tetragonal Y-Fe-Pt compound Y3FePt12 (P4/mmm, No. 123) was studied in r²SCAN, where its mean Bader basin volume V_Bader of Y equals 12.1 Å^3, its mean Bader basin volume V_Bader of Fe equals 9.7 Å^3 and its mean Bader basin volume V_Bader of Pt equals 18.3 Å^3.